DFT results

compound, space group, system, method, result
RuCoAg2Al6, P3m1, -, r2SCAN meta-GGA, "near-Fermi-level density of states (DOS, window half-width ≈ 0.2 eV) 0.337 states/eV per atom"
SnCdTeSe, P4/mmm, -, PET-OMat-S (machine-learned potential), elastic tensor component C44 15.85 GPa; Poisson's ratio (Hill) 0.284; isotropic aggregate VP 3.407 km/s; vt (polycrystal) 1.871 km/s; ΘD (elastic) 203.5 K
NpSi3, P4/mmm, -, r2SCAN meta-GGA, net magnetization 0.0 μ_B/atom
Pb2MgS3, Amm2, -, r2SCAN meta-GGA, CBM effective mass 0.26 m0
Au3Cu4Si, P4/mmm, at 9 GPa, r2SCAN meta-GGA, average volume per atom 13 Å³ per atom
ordered Sr0.25Ca1.75Ni, P1, "biaxially strained by +4.5% in the (100) plane, cell otherwise fixed", DFT (PBEsol), calculated bandgap energy 0.0 eV
LiCu2SbSe4, I-42m, -, SCAN+rVV10, formation enthalpy -0.4 eV atom⁻¹
VAg3, Pm-3m, -, DFT (PBEsol), average volume per atom 17 Å³ per atom